DFT results

* In2IrO6 in P42/mnm: DFT-r2SCAN conduction-band effective mass parallel to the ab plane 2.8 mₑ, me* along c 3.1 mₑ
* PmBi2PuO8 in C2/m: DFT-r2SCAN electron effective mass at 8° from the normal to the bc plane 21 mₑ, b-axis electron effective mass 28 mₑ, electron effective mass in a direction tilted 8 degrees from the c axis 36 mₑ
* Ba3CdTc2O9 in P-3m1: DFT-r2SCAN conduction-band effective mass parallel to the ab plane 3.1 mₑ, me* along c 2.2 mₑ
* KBeGaAs2 in C2/m: DFT-r2SCAN b-axis electron effective mass 0.12 mₑ, [101]-direction electron mass 0.69 mₑ, electron mass 17° off the [10−1] direction 1.1 mₑ
* VHSe2 in R3m: r²SCAN+rVV10 conduction-band effective mass parallel to the ab plane 0.92 mₑ, me* along c 1.1 mₑ
* Y2Se3 in P2_1/m: r²SCAN+rVV10 b-axis electron effective mass 0.33 mₑ, electron effective mass at 13° from the a axis 1.5 mₑ, electron effective mass me* at 13° from the (001) normal 6.8 mₑ
* Na2(HF2)F2 in P2/m: DFT-r2SCAN electron mass parallel to the a-axis 2.2 mₑ, b-axis electron effective mass 17 mₑ
* Tl3U2NpTe6 in C2/m: r²SCAN+rVV10 b-axis electron effective mass 0.23 mₑ, electron mass parallel to the a-axis 0.24 mₑ
* Na2NpSbTe4 in P2/m: r²SCAN+rVV10 b-axis electron effective mass 0.15 mₑ, electron mass parallel to the a-axis 0.31 mₑ, out-of-plane (⊥ ab) electron effective mass m* 0.60 mₑ
* Cs2OsO2F4 in I4/mmm: DFT-r2SCAN conduction-band effective mass parallel to the ab plane 5.1 mₑ, me* along c 8.6 mₑ
* La2As4O9 in P-1: DFT-r2SCAN electron effective mass at 21° from the normal to the bc plane 2.3 mₑ, electron effective mass in a direction tilted 18 degrees from the c axis 2.8 mₑ, electron mass 22° off the [1−11] direction 5.0 mₑ
* Cs2AgCrCl6 in P-3m1: r²SCAN+U+rVV10 conduction-band effective mass parallel to the ab plane 3.0 mₑ
* BaTeS2 in Imm2: r²SCAN+rVV10 b-axis electron effective mass 1.1 mₑ, me* along c 1.3 mₑ, electron mass parallel to the a-axis 1.9 mₑ
* Na2Ti6O13 in C2/m: DFT-r2SCAN electron effective mass at 2° from the a axis 5.2 mₑ, b-axis electron effective mass 8.7 mₑ
* LiBaMnO3 in Cmcm: r²SCAN+U me* along c 0.89 mₑ, electron mass parallel to the a-axis 1.7 mₑ
* xieite (FeCr2O4): r²SCAN+U electron mass parallel to the a-axis 0.91 mₑ, me* along c 2.7 mₑ, b-axis electron effective mass 3.8 mₑ
* Rb4KTl3Cl8 in R-3m: r²SCAN+rVV10 conduction-band effective mass parallel to the ab plane 0.51 mₑ, me* along c 0.81 mₑ
* BiSbTeO6 in P-31c: DFT-r2SCAN conduction-band effective mass parallel to the ab plane 0.42 mₑ, me* along c 0.88 mₑ
* NaCuTiS3 in Pnma: DFT-r2SCAN b-axis electron effective mass 0.57 mₑ, electron mass parallel to the a-axis 6.0 mₑ, me* along c 14 mₑ
* NaLi2YAs2 in P-3m1: DFT-r2SCAN conduction-band effective mass parallel to the ab plane 0.41 mₑ, me* along c 0.84 mₑ
* BiPdO3 in P21/m: DFT-r2SCAN b-axis electron effective mass 1.1 mₑ, electron effective mass in a direction tilted 6 degrees from the c axis 5.9 mₑ, electron effective mass at 6° from the normal to the bc plane 12 mₑ
* Na2Mn2TiS6 in C2/m: DFT-r2SCAN b-axis electron effective mass 1.7 mₑ, electron effective mass at 12° from the normal to the bc plane 2.7 mₑ, electron effective mass in a direction tilted 12 degrees from the c axis 8.2 mₑ
* Ag2CrV2S6 in C2/m: DFT-r2SCAN electron effective mass at 4° from the a axis 1.5 mₑ, b-axis electron effective mass 2.3 mₑ, electron effective mass me* at 4° from the (001) normal 20 mₑ
* C8H2Cl5N in P2_1/m: r²SCAN+rVV10 electron effective mass in a direction tilted 3 degrees from the c axis 1.8 mₑ, b-axis electron effective mass 3.7 mₑ, electron effective mass at 3° from the normal to the bc plane 6.4 mₑ